Calculated properties

## C6H4Ag2N8 (space group Pna21)
r2SCAN+rVV10 results
n-type DOS effective mass: 5.3 m_e
N<sub>c</sub> at 300 K: 3.1e+20 per cm³
spacing of the two lowest CBs: 0.00 eV
hole effective mass: 7.8 m_e
hole density-of-states effective mass: 10 m_e
effective density of states in the valence band at 300 K: 8e+20 per cm³

## SrSi<sub>2</sub>O<sub>5</sub> (space group Cmce)
HSE06 results
calculated smallest valence-to-conduction band separation at the same k-point: 6.23 eV
calculated electronic band gap E<sub>g</sub> with SOC included: 6.23 eV

## Cs3CrF7 (space group Pbam)
r2SCAN+U results
width of the fully spin-polarized energy window below the VBM: 0.00 eV
opposite-spin conduction band edge above the CBM: 1.47 eV

## Ir<sub>9</sub>Ta<sub>2</sub>Zr (space group P4/mmm)
r2SCAN results
density of states at the Fermi energy: 0.40 per eV per atom

## Ba2Au4SnSb3 (space group P-4m2)
r2SCAN+rVV10 results
ε<sub>2</sub>^inter(0.5 eV): 73
ε<sub>2</sub>^inter(0.75 eV): 33
ε<sub>2</sub>^inter(1 eV): 22
ε<sub>2</sub>^inter(1.25 eV): 13
ε<sub>2</sub>^inter(1.5 eV): 13
ε<sub>2</sub>^inter(2 eV): 16

## C10H4F2 (space group P21/c)
r2SCAN+rVV10 results
VB1–VB2 splitting: 0.00 eV

## VScCsBr<sub>6</sub> (space group P312)
r2SCAN+U+rVV10 results
Curie-Weiss temperature θ<sub>CW</sub>: 2.6 K

## ZnLa<sub>4</sub>C (space group C2/c)
r2SCAN results
ρλ along the worst axis: 42.6 ×10⁻¹⁶ Ω m²
transport spin polarisation: -11 %

## Y3AgSiSe7 (space group P63)
r2SCAN results
minimum Si–Se interatomic distance: 2.25 Å
minimum Ag–Se interatomic distance: 2.53 Å
minimum Y–Se interatomic distance: 2.91 Å

## Pd<sub>3</sub>Mg<sub>2</sub>Sc (space group Cmmm)
r2SCAN results
avg. Bader vol. (Sc): 10.4 Å³
avg. Bader vol. (Mg): 5.7 Å³
avg. Bader vol. (Pd): 25.7 Å³

## HoTlSe<sub>2</sub> (space group R-3m)
r2SCAN+rVV10 results
remark: 4f levels left out
energy above the convex hull: 0.0 meV/atom
theoretical density: 7.78 g cm⁻³
energy of formation including the spin-orbit interaction: -1.571 eV atom⁻¹
experiment: HoTlSe2 (monoclinic): density 7.4 g/cm³ (X-ray)

## C<sub>3</sub>H<sub>3</sub>LiMnO<sub>6</sub> (space group P2<sub>1</sub>3)
r2SCAN+U+rVV10 shifted to the HSE06 gap results
long-wavelength refractive index: 1.55
electronic dielectric constant: 2.39
n at 589 nm: 1.56
V<sub>d</sub>: 48
direct absorption onset at α = 1 μm⁻¹: 4.94 eV
calculated optical absorption onset relative to E<sub>g</sub>: 0.05 eV